compound	method	remark	lattice thermal conductivity at 300 K [W/(m·K)]
a-Fe–Si–B (56 at.% Fe, 20 at.% Si and 24 at.% B)	DFT-r2SCAN	a learned potential made the glass; this method failed its lab check	0.82